{"formula": "Zn2CdMgSe4", "sg": "#121", "case": "interstitial nitrogen", "xc": "r2SCAN+rVV10", "binding energy (BE) of one additional N atom [eV]": -3.10, "relaxation volume Ω_rel of an interstitial nitrogen atom [Å³]": 9.6, "net spin moment change of the simulation cell after inserting one nitrogen atom [μ_B]": 1}
{"formula": "Ta2CN", "sg": "P4/mmm", "xc": "DFT (r2SCAN)", "net magnetization [Bohr magnetons per atom]": 0.00}
{"formula": "CuSi35C36", "sg": "P3m1", "xc": "DFT (r2SCAN)", "volumetric mass density [g/cm^3]": 3.29, "signed distance to the hull of all other phases (positive above) [meV per atom]": 69, "cohesive energy E_c [eV atom⁻¹]": 6.35}
{"formula": "Al2Nb3C", "sg": "#213", "xc": "DFT (r2SCAN)", "bulk modulus B [GPa]": 199}